DFT results

With PBEsol, we obtain for monoclinic Hf<sub>0.5</sub>Zr<sub>0.5</sub>O<sub>2</sub>, space group P21/c, with Al on 6.25% and P on 6.25% of cation sites (zero external stress, random alloy modelled by one Hf<sub>14</sub>Zr<sub>14</sub>Al<sub>2</sub>P<sub>2</sub>O<sub>64</sub> SQS) (remark: not checked against measurements; a more distorted form of the stress-free monoclinic phase is lower) a shortest pseudocubic lattice parameter of 5.125 Å, a pseudocubic lattice parameter b<sub>pc</sub>, with a<sub>pc</sub> ≤ b<sub>pc</sub> ≤ c<sub>pc</sub> of 5.151 Å and a longest cell edge in the pseudocubic setting of 5.317 Å.
With HSE06, we obtain for the (Nb<sub>Zr</sub> + Si<sub>Zr</sub>) complex in monoclinic zirconium oxide (P2<sub>1</sub>/c, no. 14) (charge -1, spin 1, about C1 symmetry, nucleus: O with 2 Zr at 2.04 to 2.12 Å and 1 Nb at 2.18 Å, 2.18 Å from the atom with the most spin) a ¹⁷O hyperfine coupling (A<sub>xx</sub> + A<sub>yy</sub> + A<sub>zz</sub>)/3 of 1.05 MHz, an anisotropic part b of the ¹⁷O hyperfine interaction (A∥ = a<sub>iso</sub> + 2b) of 1.77 MHz, a ¹⁷O quadrupole coupling constant of 1.21 MHz, an EFG asymmetry (V<sub>xx</sub> − V<sub>yy</sub>)/V<sub>zz</sub> of 0.89, a net spin within the atom's Voronoi cell of 0.050 electrons and a N<sub>p</sub>↑ − N<sub>p</sub>↓ in the atom's PAW sphere of 0.008 electrons.
With LAK on r²SCAN geometries, we obtain for an O atom (bonded to 4 Zn at 1.91 to 2.03 Å) in amorphous Ga-Zn-O with Ga:Zn = 1:1 (pristine, quenched model 4) (remark: such values missed their lab check; a learned potential made the glass; the sign means little, as η is near 1) a ¹⁷O QCC (C_Q) of 2.33 MHz.
Calculations on Cd on Sn's site in rutile SnO2 (P42/mnm) (charge +1, spin 3/2, about C1 symmetry, nucleus: Sn with 6 O at 1.99 to 2.11 Å, 2.11 Å from the atom with the most spin) with PBEsol on HSE06 geometries (remark: another electronic state than HSE06's) yield a net spin within the atom's Voronoi cell of -0.004 electrons.
Calculations on an O atom (bonded to 4 In at 2.05 to 2.51 Å) in amorphous In-Ga-O with In:Ga = 3:1 (pristine, quenched model 7) with r²SCAN with semicore states (remark: such values missed their lab check; a learned potential made the glass) yield a ¹⁷O QCC (C_Q) of -1.65 MHz.
Calculations on Sr on Hf's site next to Sr on Hf's site in HfO2 (Pca21) (charge -1, spin 1/2, about C1 symmetry, nucleus: Sr with 8 O at 2.33 to 2.96 Å, part of the defect, 2.33 Å from the atom with the most spin) with HSE06 (remark: the electron may be partly the host's own; the isotropic part lacks core polarization) yield a ⁸⁷Sr Fermi contact constant a of -19.3 MHz and an axial part (A∥ − A<sub>iso</sub>)/2 of the ⁸⁷Sr hyperfine interaction of -6.98 MHz.
With HSE06, we obtain for interstitial hydrogen near the interface of amorphous SiO<sub>2</sub> on (010) β-Ga<sub>2</sub>O<sub>3</sub> (5.3 Å into the β-Ga2O3 from interface 2, bonded to 1 O at charge +1, bonded to 1 O at charge -1) (remark: one site in one model; the H stays a proton, with its electrons on the stack's own atoms; this method missed its lab check) a (+1/-1) defect level above E<sub>V</sub> of β-Ga<sub>2</sub>O<sub>3</sub> of 4.19 eV, a transition level below conduction band of β-Ga2O3 (+1/-1) of 0.01 eV, a +1/-1 CTL referenced to the VBM of amorphous SiO<sub>2</sub> of 4.02 eV and an E<sub>C</sub> − E<sub>t</sub> (+1/-1, a-SiO<sub>2</sub>) of 3.45 eV.
With HISS, we obtain for N on Si's site with added H near the interface of nitrided SiO2 on Si(001) (depth in Si = 2.6 Å, relative to interface 1) (remark: one site in one model; includes a wider rearrangement of the stack; its rebonding leaves an atom further out short of a bond; the passivant doesn't stay bonded at the defect; not checked against measurements) an energy required to remove the H atom to a free neutral atom at fixed defect charge +1 of 4.31 eV and a binding energy referenced to a single H atom in vacuum (p-type limit with E<sub>F</sub> at the Si VBM, positive for exothermic binding) of 4.32 eV.
With PBEsol ΔSCF on r²SCAN+rVV10 geometries, we obtain for a C atom (bonded to 3 H and C) of intact adsorbed BuSH on clean (010) face of orthorhombic NiSi (Pnma, shortest axis b) (at a coverage of 0.89/nm²) (remark: not checked against measurements; the thin slab distorts; the surface is metastable, as it has a lower form; at best metastable, as a reacted form is lower; the hole is probably overscreened in this small cell) a core-level C 1s binding-energy shift (relative to C bonded to 3 H and C in gaseous BuSH, after adding the adsorbate-free surface's work function) of -1.25 eV.
With PBEsol ΔSCF on r²SCAN+rVV10 geometries, we obtain for an Al atom (bonded to C and Cl, and to 3 Co of the surface) of intact adsorbed AlMe2Cl on adsorbate-free Co(0001) (at a coverage of 1.19/nm²) (remark: not checked against measurements; partly dissociated, with a bond stretched by over 18%; at best metastable, as a reacted form is lower) a ΔBE(Al 2p3/2) vs. Al bonded to 2 C and Cl in AlMe2Cl(g) (adsorbate-free surface work function added) of -2.18 eV.
Calculations on the reaction Al(N(CH3)2)(iPr-amd)* → Al(iPr-amd)* + N(CH3)2* on Al/Cu-terminated η2-CuAl(001) (axes b < c < a) (iPr-amd: N,N'-diisopropylacetamidinate) with rev-vdW-DF2 yield a length of the breaking Al-N bond in the transition state of 3.26 Å, a ν‡ (magnitude of the imaginary frequency, fixed slab) of 81 cm^-1, a total net Bader charge of the adsorbed species in the TS geometry of -0.04 e and a ZPVE correction to the forward barrier height of -0.07 eV.
With r²SCAN+rVV10, we obtain for the band of the O-H stretch of hydrogen-bonded OH bonded to Ga and In (one mode per cell) at the reacting site before the step O-H* + WF6 → O-WF5* + HF on a-InGaZnO<sub>4</sub> with 6.9 surface OH sites per nm² (in-plane cell area of 1.2 nm²) (remark: not checked against measurements; one small patch, and a learned potential made the glass) an infrared band strength per cell for out-of-plane polarisation of 9.2 km/mol.
Calculations on Y on Ta's site in TaC (Fm-3m) with r²SCAN (remark: not checked against measurements) yield an Y impurity formation energy, referenced to bulk Y and bulk Ta of 0.50 eV.
With PBEsol on rescaled r²SCAN geometries, we obtain for a freestanding 0.64 nm thick membrane with (111) surface orientation, made of triniobium aluminide (Pm-3n, no. 223) (conduction along [10-1] at 300 K, 9 layers of atoms, each face ending in aluminum) (remark: not checked against measurements) a ballistic conductance normalised to width of 3.62 G₀/nm, a ballistic conductance per unit cross-sectional area of 0.443 ×10¹⁵ S/m², a ballistic conductance per unit area normalised by its bulk value of 0.446 and a σ/σ<sub>bulk</sub> (same constant τ) of 0.342.
Calculations on Rh<sub>i</sub> in divanadium nitride (P-31m, no. 162) with r²SCAN yield a Bader charge on Rh of -1.54 e, a local magnetic moment on Rh of 0 Bohr magnetons, a defect relaxation volume of 18.7 Å^3 and a closest Rh-V contact of 2.16 Å.
With HSE06 ΔSCF on r²SCAN geometries, we obtain for an O atom (neighbours Ga at 1.83 Å (which has 4 O), In at 2.08 Å (5 O), In at 2.23 Å (6 O); 2.41 Å from the defect) at an O vacancy holding one H (charge -1; as H on metal; the missing O was bonded to 2 In and 2 Ga; nearest metals Ga at 1.7 Å, Ga at 1.9 Å, In at 2.9 Å, In at 3.4 Å and In at 3.4 Å) in amorphous In-Ga-Zn-O (In:Ga:Zn = 3:2:1) (remark: not checked against measurements; a learned potential made the glass; it may ionize in a larger cell; metals trap two of the electrons, and in HSE06 such forms are almost never as stable as charge +1; includes a lasting rearrangement of the glass; without the cell's charged background, about 0.2 eV higher per unit of positive charge) an O 1s BE shift vs. mean O BE of the defect-free film of 0.50 eV.
Calculations on adsorbed CH<sub>3</sub>CHOH on Rh(111) with preadsorbed F at 9.9 atoms/nm² (in-plane cell area 1.01 nm²) with r²SCAN+rVV10//rev-vdW-DF2 (remark: the same calculation in rev-vdW-DF2 missed its lab check on clean surfaces; includes a transfer of charge that depends on the cell, and is probably overstated; the slab's lower magnetic state isn't used) yield a formation energy taking CH<sub>4</sub>(g), H<sub>2</sub>O(g) and H<sub>2</sub>(g) as reference states of 0.22 eV.
With r²SCAN on r²SCAN+rVV10 geometries, we obtain for a free-standing (001) film of 6 cation layers cut from antipolar orthorhombic (Pbca) Hf0.5Zr0.5O2 (indexed on a 10.0 × 5.2 × 5.1 Å cell, Hf and Zr in alternate planes, bare, doped with 2 Gd for Hf and 1 O vacancy per 53 Å² cell, dopants in the second cation layer) (remark: not checked against measurements; includes a lasting rearrangement of the host) an E<sub>sol</sub> (from bixbyite Gd<sub>2</sub>O<sub>3</sub>, releasing m-HfO<sub>2</sub>) of -0.334 eV per Gd and a change in E<sub>vac</sub>(dopant side) − E<sub>vac</sub>(far side) due to doping of 1.13 eV.
Calculations on the recoil ejection of H from the surface of HBr-modified Si(100) (5.1 HBr nm⁻² added to the bare p(2×2) buckled-dimer surface) (1.18 nm² slab at 0 K, H launched along the outward normal from 1.07 Å below the top atom, 1 bond to substrate Si) with r²SCAN+rVV10 on r²SCAN geometries (remark: the same calculation in r2SCAN missed its lab check on differences between elements' cohesive energies) yield a neutral H removal energy at frozen geometry of 3.60 eV.
With LDA on PBEsol geometries, we obtain for Si randomly substituted for Zr in dizirconium silicide (I4/mcm, no. 140) (Zr-site fraction 9%, overall site fraction 6.2/100) an electronic density of states at the Fermi energy, N(E<sub>F</sub>) of 0.53 states/(eV atom).
With LAK on r²SCAN geometries, we obtain for an O atom (bonded to 3 Zn; 3.74 Å from the defect) at interstitial H (charge -1; as a hydroxyl; nearest metals Ga at 2.4 Å, Zn at 2.4 Å, Zn at 2.5 Å, Zn at 2.6 Å and Zn at 2.7 Å) in amorphous Ga-Zn-O with Ga:Zn = 1:2 (remark: such values missed their lab check; a learned potential made the glass; metals trap two of the electrons, and in HSE06 such forms are almost never as stable as charge +1) a ¹⁷O QCC (C_Q) of 4.21 MHz.
Calculations on adsorbed PtF<sub>4</sub> on Pt(111) with optB88-vdW//rev-vdW-DF2 (remark: the same calculation in rev-vdW-DF2 missed its lab check) yield a surface binding energy of the adsorbate, E<sub>b</sub> (negative if bound) of -2.87 eV and a reaction energy of formation from solid platinum, gaseous HF and gaseous H<sub>2</sub> of 2.67 eV.
With r²SCAN, we obtain for an unsupported Ø 0.56 nm nanowire with [100] axial orientation, made of titanium monoaluminide (P4/mmm, no. 123) (4-atom-cell indexing, 6-atom axial period of stoichiometry Al<sub>3</sub>Ti<sub>3</sub>) a N<sub>broken</sub>/N<sub>bulk</sub> for bonds no longer than 3.37 Å in the ideal cut of 50 % and a proportion of under-coordinated atoms in the unrelaxed, as-cut geometry of 100 %.
With PBEsol on r²SCAN geometries, we obtain for interstitial Nb in TiN (Fm-3m) (remark: not checked against measurements; it pushes an atom of Ti off its site) a dissolution energy of Nb, referenced to bulk Nb of 10.03 eV.